GaAl2Ag3Sc3Li3 (Imm2, #44), (001) biaxial strain, ε = +1% by r2SCAN meta-GGA => calculated energy band gap 0.00 eV
Ge2STe2Se (Cm) by rVV10 => calculated energy band gap 0.00 eV
HgCa2F6 (Immm, #71), (001) biaxial strain, ε = -1.2% by DD-RSH-CAM => calculated energy band gap 8.57 eV
GaAl2As2Sb (I-4m2), +1.5% uniaxial strain along [100] by DD-r2SCANH => calculated energy band gap 1.57 eV
Cr4MnCaSe8 (F-43m, #216), -1% [111] uniaxial strain by DFT (PBEsol) => calculated energy band gap 0.58 eV
ordered In0.4Al0.6Sb0.8As0.2 (R3m, #160) by DFT (PBEsol) => calculated energy band gap 0.00 eV
LiZnSb (F-43m) by DD-r2SCANH => calculated energy band gap 1.47 eV
GaZnScCa (F-43m, #216) by HSE06 hybrid DFT => calculated energy band gap 0.00 eV